Within r²SCAN, the (1 1 0) surface of orthorhombic Sr2Ag2Al in Immm, no. 71 is found to have an adsorption energy of the undissociated NH3 molecule with the r²SCAN meta-GGA of -0.74 eV.

Within RPA, on RPBE's structures, the (3 1 -1) surface of monoclinic Sc2Mo2C3 in C2/m, no. 12 is found to have a ΔE_ads of CO at the RPA level of -1.24 eV.

Within r2SCAN+rVV10, hexagonal CsSc(SeO3)2 in P6_3, no. 173 is found to have a STH binding energy of 0.846 eV and a STH level depth of 2.05 eV.

Within r2SCAN+rVV10, against HSE06's band edges, a Sc dopant on a Te site in orthorhombic Te2SeO7 in Pmn2_1, no. 31 is found to have a donor energy level below the bottom of the conduction band of 3.50 eV, an acceptor ionization energy ΔEA from the valence band edge of 1.05 eV, a deepest defect level measured from the nearest band edge of 1.05 eV, a defect luminescence band maximum of 2.64 eV and a defect capture barrier Eb (classical) of 1.60 eV.